CdMgGe2As4 (I-4) by PET-OMat-S (machine-learned potential) (remark: without LO-TO splitting) -> highest phonon wavenumber at q = 0 (without LO–TO splitting) 278 cm-1
Zn2Ge (Fm-3m) by DFT (PBEsol) (remark: without LO-TO splitting) -> highest phonon wavenumber at q = 0 (without LO–TO splitting) 168 cm-1
magnesium acetylide (P42/mnm) by r²SCAN+rVV10 (remark: without LO-TO splitting) -> highest phonon wavenumber at q = 0 (without LO–TO splitting) 1975 cm-1
In6Ir (P4/mmm), -2% (001) biaxial strain by r2SCAN meta-GGA (remark: without LO-TO splitting) -> highest phonon wavenumber at q = 0 (without LO–TO splitting) 165 cm-1
Pd4Ge (Cmmm) by r2SCAN meta-GGA (remark: without LO-TO splitting) -> highest phonon wavenumber at q = 0 (without LO–TO splitting) 239 cm-1
AlCu2Ta (P4/mmm) by SevenNet-l3i5 (machine-learned potential) (remark: without LO-TO splitting) -> highest phonon wavenumber at q = 0 (without LO–TO splitting) 298 cm-1
GaZnAu2Ba (I-4m2) by PET-OMat-S (machine-learned potential) (remark: without LO-TO splitting) -> highest phonon wavenumber at q = 0 (without LO–TO splitting) 145 cm-1
AgNb5 (P4/mmm) by DFT (PBEsol) (remark: without LO-TO splitting) -> highest phonon wavenumber at q = 0 (without LO–TO splitting) 229 cm-1
In5BAs2Sb4 (P3m1) by DFT (PBEsol) (remark: without LO-TO splitting) -> highest phonon wavenumber at q = 0 (without LO–TO splitting) 584 cm-1
Hf2WS2Se4 (C2) by rVV10 (remark: without LO-TO splitting) -> highest phonon wavenumber at q = 0 (without LO–TO splitting) 305 cm-1
Ru2ZrSb (P4/mmm) by DFT (PBEsol) (remark: without LO-TO splitting) -> highest phonon wavenumber at q = 0 (without LO–TO splitting) 215 cm-1
CoRh2Au (I-4m2) by HSE06 hybrid DFT (remark: doubtful: the result may have an error that comes from the set-up or the analysis; without LO-TO splitting) -> highest phonon wavenumber at q = 0 (without LO–TO splitting) 440 cm-1
TiAgB (Cmcm) by MACE-MPA-0 (machine-learned potential) (remark: without LO-TO splitting) -> highest phonon wavenumber at q = 0 (without LO–TO splitting) 797 cm-1
GaAgI4 (I-4), at a pressure of 3 GPa by r²SCAN+D3(BJ)-ATM (remark: without LO-TO splitting) -> highest phonon wavenumber at q = 0 (without LO–TO splitting) 228 cm-1
BiAuLaNa (F-43m) by PET-OMat-S (machine-learned potential) (remark: without LO-TO splitting) -> highest phonon wavenumber at q = 0 (without LO–TO splitting) 148 cm-1
Cd5S4Te (R3m) by r2SCAN meta-GGA (remark: without LO-TO splitting) -> highest phonon wavenumber at q = 0 (without LO–TO splitting) 292 cm-1
Sr2BaAl (P4mm) by HSE06 hybrid DFT (remark: without LO-TO splitting) -> highest phonon wavenumber at q = 0 (without LO–TO splitting) 166 cm-1
aluminum niobate (F-43m) by r²SCAN+D3(BJ)-ATM (remark: without LO-TO splitting) -> highest phonon wavenumber at q = 0 (without LO–TO splitting) 1047 cm-1
gamma titanium aluminide, -1% [001] uniaxial strain by r2SCAN meta-GGA (remark: without LO-TO splitting) -> highest phonon wavenumber at q = 0 (without LO–TO splitting) 320 cm-1
lanthanum oxyselenide (P-3m1), at a pressure of 1 GPa by DFT (PBEsol) (remark: without LO-TO splitting) -> highest phonon wavenumber at q = 0 (without LO–TO splitting) 389 cm-1
TaNb2Cr2Mo (Cmmm), -2.4% biaxial strain in the (010) plane by r2SCAN meta-GGA (remark: without LO-TO splitting) -> highest phonon wavenumber at q = 0 (without LO–TO splitting) 285 cm-1
PbAg2SeTe2 (Cmc21) by DFT (PBEsol) (remark: without LO-TO splitting) -> highest phonon wavenumber at q = 0 (without LO–TO splitting) 161 cm-1
Heusler alloy Ru2TiGe, applied [110]–[001] shear of +5.4% by r2SCAN meta-GGA (remark: without LO-TO splitting) -> highest phonon wavenumber at q = 0 (without LO–TO splitting) 265 cm-1
TaIr (Cmmm) by MACE-MPA-0 (machine-learned potential) (remark: without LO-TO splitting) -> highest phonon wavenumber at q = 0 (without LO–TO splitting) 166 cm-1